Calculated properties

Q: What does SevenNet-l3i5+D3(BJ) (machine-learned potential) give for Ba2SrSi3O9 (R-3m)?
A: The θD from elastic constants is 566.6 K.